Calculated properties

Ni₂TiTe₃ (space group No. 11)
functional: r²SCAN+rVV10
ρ_calc: 6.72 g cm⁻³
E_compound − E_competing phases: 3 meV/atom
cohesive energy of the solid: 4.22 eV atom⁻¹
DOS at EF: 0.65 per eV per atom

Zn35CrO36 (space group P3m1)
functional: DFT (r2SCAN)
ρ_calc: 5.67 g cm⁻³
E_compound − E_competing phases: 28 meV/atom
cohesive energy of the solid: 3.81 eV atom⁻¹
DOS at EF: 0.06 per eV per atom

Y₇Mn₈SbTe₈O₄₈ (space group No. 2)
functional: r²SCAN+U
ρ_calc: 5.50 g cm⁻³
E_compound − E_competing phases: 22 meV/atom

MgCo₇Pd₂₄ (space group No. 221)
functional: DFT (r2SCAN)
ρ_calc: 10.84 g cm⁻³
E_compound − E_competing phases: 35 meV/atom
cohesive energy of the solid: 4.21 eV atom⁻¹
DOS at EF: 1.13 per eV per atom